SrFI on CdPSe3
functional: r2SCAN+rVV10 with HSE06 band edges
remark: this method failed a lab check: barrier for holes
valence band discontinuity ΔEv (positive if higher in CdPSe3): 0.978 eV